DFT results

When Cu2InScO4 [P-31m] is calculated with DFT-PBE, the lattice constant a is 5.731 Å, the lattice constant c is 11.58 Å, the density is 5.305 g/cm³, the mean distance to the nearest neighbour is 1.930 Å, the shortest distance from O to its first shell of neighbours is 1.844 Å and the longest distance from O to its first shell of neighbours is 1.850 Å. When Li4NiPdAs4 [C2/m] ((001) plane strained biaxially by +1%) is calculated with DFT-PBEsol, the lattice constant a is 12.71 Å, the lattice constant b is 5.418 Å, the lattice constant c is 5.031 Å, the density is 4.724 g/cm³, the mean distance to the nearest neighbour is 2.527 Å and the shortest distance from Ni to its first shell of neighbours is 2.378 Å.